Simulation summary

Calculations on Sn₄Au₄LaSr (No. 99) with DFT (PBEsol) yield a volume of 24 Å³ per atom.

With HISS, we obtain for Y₄OTe₅ (No. 12) (remark: doubtful: it relaxed to a cell whose proportions differ from the given one's by over 8%) a volume of 39 Å³ per atom.

Calculations on IrAgCuBr₆ (No. 146) (ε_biax = +1.2% in the (0001) plane) with rVV10 yield a volume of 26 Å³ per atom.

Calculations on SnCdCu₂Te₄ (No. 121) ([100] axis strained uniaxially by +3%) with r2SCAN meta-GGA yield a volume of 30 Å³ per atom.

Calculations on Al₂ScLaO₆ (No. 123) with SevenNet-0 (machine-learned potential) yield a volume of 10 Å³ per atom.

With PET-MAD-S 1.6 (machine-learned potential), we obtain for SrCu2O3 (Pmmn) a volume of 13 Å³ per atom.

Calculations on PdTi₅ (No. 123) ([001] axis strained uniaxially by -0.8%) with DFT (PBEsol) yield a volume of 16 Å³ per atom.

Calculations on AlGaNSb (No. 156) with DFT (PBEsol) yield a volume of 18 Å³ per atom.

Calculations on Hg₅SSeTe₃ (No. 160) (ε_biax = -0.8% in the (0001) plane) with DFT (PBEsol) yield a volume of 31 Å³ per atom.

Calculations on Bi₄In₂CuAu (No. 156) with PET-MAD-S 1.6 (machine-learned potential) yield a volume of 27 Å³ per atom.

With BEEF-vdW, we obtain for Al₃AgCoPdHf₃ (No. 174) a volume of 17 Å³ per atom.

With r2SCAN meta-GGA, we obtain for CdHgSeTe (No. 160) a volume of 32 Å³ per atom.

Calculations on RuFeP4 (P2/m) (-1% biaxial strain in the (001) plane) with r²SCAN+rVV10 yield a volume of 13 Å³ per atom.

With r²SCAN+D3(BJ), we obtain for Bi2Sb2Se3 (R-3m) a volume of 30 Å³ per atom.

With r2SCAN meta-GGA, we obtain for Al₄CuNiRh₂ (No. 38) (under an applied pressure of 5 GPa) a volume of 13 Å³ per atom.

With HSE06 hybrid DFT, we obtain for rhombohedral BiAlO3 (R3c) (+2% biaxial strain in the (10-10) plane) a volume of 11 Å³ per atom.